Calculated properties

At the optB88-vdW level, Nb₄Pd₉Pt₃ (Cm) (remark: doubtful: it includes the strain energy of another functional's geometry) shows an energy of mixing from NbPt3 and NbPd3 in the Pmmn structure of -27.38 meV/atom.